Computed values

## α-quartz SiO2 (space group No. 154), N substitutional on O complexed with F at an interstitial site, charge +1, spin 1/2, about C1 symmetry, nucleus: O with 2 Si at 1.58 to 1.64 Å, 2.63 Å from the atom with the most spin
hybrid DFT (HSE06) results
Fermi contact hyperfine coupling a_iso of ¹⁷O: -4.87 MHz
b(¹⁷O) in A∥ = a + 2b: -3.89 MHz
¹⁷O quadrupole coupling constant: -4.87 MHz
quadrupolar asymmetry parameter ηQ: 0.29
local spin population from Voronoi analysis: 0.020 electrons
integrated s spin density inside the atomic PAW sphere: 0.001 electrons